crystal & space group & theory & lightness (L*) & a* coordinate in CIELAB color space & colour coordinate b* & CIE 1976 a,b chroma \\
\hline
SrPd$_{2}$Al$_{3}$ & Cmcm & DFT-r2SCAN & 76 & 0.00 & 2 & 2 \\
Sr$_{3}$Pt$_{2}$Zn$_{9}$ & Immm & DFT-r2SCAN & 85 & -2 & 11 & 11 \\
SrNi$_{2}$Ga$_{5}$ & Immm & DFT-r2SCAN & 80 & 2 & 9 & 9 \\
Ti$_{2}$IrTe$_{6}$ & C2/m & r2SCAN+rVV10 & 69 & 3 & 0.00 & 3 \\
ScCuSi & P6$_{3}$mc & DFT-r2SCAN & 81 & 0.00 & 9 & 9 \\
Nb$_{6}$RuIr$_{5}$ & C2/m & DFT-r2SCAN & 81 & -2 & -3 & 4 \\
Pd$_{4}$AgSb & C2/m & DFT-r2SCAN & 81 & 1 & 6 & 6 \\
V$_{4}$Mo & R$\bar{3}$m & DFT-r2SCAN & 80 & -1 & 3 & 3 \\
Tb$_{3}$SiBr$_{3}$ & I4$_{1}$32 & r2SCAN+rVV10 & 56 & 0.00 & 9 & 9 \\
In$_{5}$Te$_{3}$ & Cmcm & r2SCAN+rVV10 & 82 & -1 & -2 & 2 \\
Fe$_{5}$AlSi$_{4}$ & P4/mmm & DFT-r2SCAN & 74 & -2 & 2 & 3 \\
Y$_{3}$NiGa$_{2}$Al$_{3}$ & P$\bar{6}$2m & DFT-r2SCAN & 77 & 2 & 2 & 3 \\
Y$_{2}$RhPd & P4/mmm & DFT-r2SCAN & 74 & 5 & 13 & 14 \\
InSb$_{2}$Se & Cm & r2SCAN+rVV10 & 79 & 1 & -3 & 3 \\
Ti$_{5}$Fe$_{4}$Pt & P4/mmm & DFT-r2SCAN & 75 & 2 & 1 & 3 \\
ScPt$_{2}$In & P4/mmm & DFT-r2SCAN & 79 & 1 & 6 & 7 \\